Crystal  Space group  Case  Theory  Density of electronic states g(E) within roughly 0.4 eV on either side of the Fermi level [states/eV per atom]
GePdPt5Si5  Pm  -  AM05  0.205
Ni9Ga3C  P4/mmm  -  PBE  0.688
CoNi3Si8  C2/m  -  LDA  0.188
MoTaSi2  Pmm2  at 2.5 GPa  PBE  0.570